CaVAsO6 in #8 was studied in PBEsol (remark: doubtful), where its conduction-band effective mass equals 4.41 m_e.
Within PBE, Cu4In3GaO8 in #10 (remark: doubtful: the gap is so narrow that the bands may be inverted) is found to have a conduction-band effective mass of 0.48 m_e.